Calculated properties

| Compound | Case | Method | Remark | Harmonic wavenumber [cm-1] |
|---|---|---|---|---|
| low-cristobalite SiO2(101) (single-silanol coverage: 4.9 nm⁻²) | band of the torsion of OH bonded to Si (one mode per cell) at the reacting site after the step O-H* + Mo(NtBu)2(NMe2)2 → O-Mo(NtBu)2(NMe2)* + HNMe2, 1.6 nm² surface cell | GGA-PBEsol | such values missed their lab check in r2SCAN+rVV10; the product may have lower forms | 902 |